We ran PBE+D3(BJ) on demicheleite-(I) (BiIS) (uniaxial ε_[010] = +3%, ε<sub>⊥</sub> = 0) and found that its frequency of the lowest Γ-point optical mode (negative values denote imaginary frequencies) is 24.76 1/cm, its average ε<sub>∞</sub> is 10.07 and its n<sub>∞</sub> (orientational average) is 3.173. When delta3-MoN ((0001) plane strained biaxially by +1.5%) is calculated with DFT (r2SCAN), the strain perpendicular to the (0001) plane is -0.904 %.